With rigid-ion Morse (force field), we obtain for rhombohedral SrSc2TiO6 (R32, no. 155) a cell volume per atom of 13 A^3/atom. Calculations on CoCuAl (F-43m) (+1.5% biaxial strain in the (111) plane) with PBE yield a cell volume per atom of 14 A^3/atom.